First-principles data

Compound	Space group	Method	Incompressibility [GPa]
NbRhIr₂	P4/mmm	SevenNet-l3i5 (machine-learned potential)	288
Zn₅STe₄	R3m	PET-MAD-S 1.6 (machine-learned potential)	51